First-principles data

PET-MAD-S 1.6 (machine-learned potential) predicts that Y$_5$SeP$_4$ in R$\bar{3}$m has a lowest optical phonon at the zone centre (negative if imaginary) of 67.26 cm⁻¹.
DFT (PBEsol) gives TiAu$_2$Zn in P4/mmm a lowest optical phonon at the zone centre (negative if imaginary) of 72.15 cm⁻¹.
DFT (PBEsol) predicts that BaCa$_3$Se$_4$ in Cmmm has a lowest optical phonon at the zone centre (negative if imaginary) of 67.53 cm⁻¹.
BLYP gives CrFe$_3$ in P$\bar{6}$m2 a lowest optical phonon at the zone centre (negative if imaginary) of 106.3 cm⁻¹.
DFT-LDA predicts that an isolated sheet of stannous selenide (SnSe) (+6% in-plane biaxial strain) has a lowest optical phonon at the zone centre (negative if imaginary) of 49.26 cm⁻¹.
HSE06+D3 gives carbonyl sulphide (COS) in R3m (P = 1 GPa) a lowest optical phonon at the zone centre (negative if imaginary) of 110.5 cm⁻¹.
PET-OMat-S (machine-learned potential) predicts that CaLaGaGe in Amm2 has a lowest optical phonon at the zone centre (negative if imaginary) of 95.19 cm⁻¹.
r2SCAN meta-GGA predicts that 4H-germanium ([0001]–[11$\bar{2}$0] shear strain: +4.5%) has a lowest optical phonon at the zone centre (negative if imaginary) of 51.26 cm⁻¹.
PET-OMat-S (machine-learned potential) predicts that Co$_2$PtNi in Pmmm has a lowest optical phonon at the zone centre (negative if imaginary) of 112.9 cm⁻¹.
PET-OMAD-S (machine-learned potential) gives TiTa4W5 in P4/mmm a lowest optical phonon at the zone centre (negative if imaginary) of 35.74 cm⁻¹.
MACE-MPA-0 (machine-learned potential) gives ZrBi2Sb in Cmc21 a lowest optical phonon at the zone centre (negative if imaginary) of 43.82 cm⁻¹.
HSE06 hybrid DFT gives V$_2$Al in I4/mmm a lowest optical phonon at the zone centre (negative if imaginary) of 284.3 cm⁻¹.
PET-OMat-S (machine-learned potential) predicts that TaRh in P4/mmm has a lowest optical phonon at the zone centre (negative if imaginary) of 131.4 cm⁻¹.
PET-OMAD-S (machine-learned potential) predicts that PbZnSeTe in Cc has a lowest optical phonon at the zone centre (negative if imaginary) of 33.33 cm⁻¹.
PET-OMAD-S (machine-learned potential) gives La4Y2Ge3Se3 in Cm a lowest optical phonon at the zone centre (negative if imaginary) of 67.89 cm⁻¹.
HSE06 hybrid DFT predicts that HfAuGa in P$\bar{6}$2m has a lowest optical phonon at the zone centre (negative if imaginary) of 37.23 cm⁻¹.
PET-OMat-S (machine-learned potential) predicts that Y$_3$Co$_2$Zn$_4$ in P$\bar{6}$ has a lowest optical phonon at the zone centre (negative if imaginary) of 87.81 cm⁻¹.
PET-OMat-S (machine-learned potential) predicts that Ni$_6$BBi$_2$ in Fm$\bar{3}$m has a lowest optical phonon at the zone centre (negative if imaginary) of 51.77 cm⁻¹.
SevenNet-0 (machine-learned potential) predicts that Nb$_7$Mo in P4/mmm has a lowest optical phonon at the zone centre (negative if imaginary) of 34.44 cm⁻¹.
SevenNet-l3i5 (machine-learned potential) predicts that BaAl$_2$Mn$_2$O$_8$ in P$\bar{3}$ has a lowest optical phonon at the zone centre (negative if imaginary) of -60.55 cm⁻¹.
PET-OMat-S (machine-learned potential) predicts that Au$_2$Ag$_2$Sn in C2/c has a lowest optical phonon at the zone centre (negative if imaginary) of 32.13 cm⁻¹.
HSE06 hybrid DFT gives CdTiGa$_2$ in P4/mmm a lowest optical phonon at the zone centre (negative if imaginary) of 115.5 cm⁻¹.
MACE-MPA-0 (machine-learned potential) predicts that VMnIr$_2$ in P4/mmm has a lowest optical phonon at the zone centre (negative if imaginary) of 88.87 cm⁻¹.
GAM gives TiCuSiP in P4/nmm a lowest optical phonon at the zone centre (negative if imaginary) of 161.2 cm⁻¹.
PET-OMat-S (machine-learned potential) predicts that AuPd$_5$Sn$_6$ in P$\bar{3}$m1 has a lowest optical phonon at the zone centre (negative if imaginary) of 40.07 cm⁻¹.
PET-MAD-S 1.6 (machine-learned potential) predicts that cesium hexabromotantalate(V) (CsTaBr$_6$) in R$\bar{3}$ has a lowest optical phonon at the zone centre (negative if imaginary) of 20.47 cm⁻¹.
PET-OMat-S (machine-learned potential) gives Ca₂MoRuO₆ in C2/m, monoclinic (remark: doubtful: it relaxed to a cell whose proportions differ from the given one's by over 8%) a lowest optical phonon at the zone centre (negative if imaginary) of -295.8 cm⁻¹.
r2SCAN meta-GGA gives CaMg6La in P-6m2 a lowest optical phonon at the zone centre (negative if imaginary) of 52.86 cm⁻¹.
PET-OMat-S (machine-learned potential) predicts that Mn$_5$Fe$_2$Pt$_7$ in P4/mmm (remark: not the ground state) has a lowest optical phonon at the zone centre (negative if imaginary) of 39.04 cm⁻¹.
PET-OMat-S (machine-learned potential) predicts that WTa6 in I4/mmm has a lowest optical phonon at the zone centre (negative if imaginary) of 44.29 cm⁻¹.
DFT (PBEsol) predicts that Ir$_2$Pt$_2$Cu$_3$ in C2/m has a lowest optical phonon at the zone centre (negative if imaginary) of 100.4 cm⁻¹.
PET-MAD-S 1.6 (machine-learned potential) predicts that In$_5$BN$_5$P in Cm has a lowest optical phonon at the zone centre (negative if imaginary) of -442.6 cm⁻¹.